| crystal | symmetry | system | functional | E_a for O diffusion (2% O-site vacancies, DFT-corrected MLIP-MD) [eV] |
|---|---|---|---|---|
| orthorhombic SrPbO3 | Pnma | element: O, temperature: 1200, vacancies: 2 | PET-MAD corrected by r2SCAN, by classical dynamics | 0.55 |
| Sr6Ni4Ga2O17 | C2 | - | PET-MAD corrected by r2SCAN+U, by classical dynamics | 1.07 |